First-principles data

β-Ga2O3 (C2/m), interstitial Zn, charge +2, no free-carrier scattering, 1e20 defects/cm³, 300 K, relaxation-time approximation by HSE06 (partly with r²SCAN force constants) + T-matrix and Boltzmann transport (remark: the same calculation in r2SCAN missed its lab check on dopants that give free carriers; the defect's scattering is probably a little low) => vibrational frequency below which modes carry 50% of the phonon heat flux 1.9 THz, phonon mean free path at 50% cumulative thermal conductivity 72 nm
zincblende gallium arsenide (F-43m), Pt substituting for Ga (Pt<sub>Ga</sub>), +1 charge state, 1 × 10²⁰ defects per cm³, at 300 K within the relaxation time approximation, excluding scattering by free carriers by r²SCAN + T-matrix and Boltzmann transport (remark: this method missed its lab check on dopants that give free carriers; the defect's scattering is probably a little low; rough, as its electronic state depends on the k-points; rough, as its distortion may be an artifact of one k-point; sensitive to a small gap between the defect's levels) => vibrational frequency below which modes carry 50% of the phonon heat flux 2.5 THz, phonon mean free path at 50% cumulative thermal conductivity 39 nm
zinc-blende GeSi (F-43m), Na on Si's site, ordered model, neutral, 1 unpaired electron, 1e20 defects/cm³, 300 K, relaxation-time approximation by HSE06 (partly with r²SCAN force constants) + T-matrix and Boltzmann transport (remark: the same calculation in r2SCAN missed its lab check; leaves out scattering by the defect's spin or reorientation; may not be converged in the phonon mesh; the change in the bonds probably reaches beyond the atoms calculated; rough, as its spin state depends on the k-points; the real, disordered material conducts heat much less well; rough, as an atom is too loosely held to be harmonic) => vibrational frequency below which modes carry 50% of the phonon heat flux 2.0 THz, phonon mean free path at 50% cumulative thermal conductivity 140 nm
ZnInGaO<sub>4</sub> (indium gallium zinc oxide) (R3m), vanadium substituting for Zn, RTA at 300 K, ordered configuration, 1×10²⁰ cm⁻³ defects in the +1 charge state with 2 unpaired electrons each, without scattering by free carriers by r²SCAN + T-matrix and Boltzmann transport (remark: this method missed its lab check on dopants that give free carriers; the defect's scattering is probably a little low; leaves out scattering by the defect's spin or reorientation; the real, disordered material conducts heat much less well) => vibrational frequency below which modes carry 50% of the phonon heat flux 1.7 THz, phonon mean free path at 50% cumulative thermal conductivity 180 nm